{"compound": "Li4 Mo4 N16 Re3 Ta3(100)", "space_group": "No. 38", "method": "PBEsol", "remark": "may be polar", "surface energy σ [J m-2]": 2.2}